When ordered Mg<sub>0.5</sub>Cd<sub>0.5</sub>S (space group I-42d, No. 122) is calculated with DFT (r2SCAN), the lowest zone-centre optic mode frequency (negative when imaginary) is 67.62 cm-1, the Tr(κ<sub>L</sub>)/3 at room temperature is 8.380 W m-1 K-1, the lattice thermal conductivity perpendicular to the c axis at room temperature is 8.056 W m-1 K-1, the lattice thermal conductivity in the c direction at room temperature is 9.029 W m-1 K-1 and the lattice thermal conductivity (κ<sub>xx</sub> + κ<sub>yy</sub> + κ<sub>zz</sub>)/3 at room temperature with one isotope per element is 8.576 W m-1 K-1.

We ran DFT (r2SCAN) on AlAuSSe (space group I2<sub>1</sub>2<sub>1</sub>2<sub>1</sub>, No. 24) and found that its atomic volume is 22.4 Å3/atom.

We ran DFT (PBEsol) on Ca<sub>4</sub>AsSeSCl (space group I-4m2, No. 119) and found that its lowest zone-centre optic mode frequency (negative when imaginary) is 89.75 cm-1.

When ScSbCr2O6 (space group R3) is calculated with DFT (r2SCAN) (remark: not the ground state; doubtful: two programs disagree under PBEsol), the maximum spin magnetic moment on a single atom is 2.572 Bohr magnetons.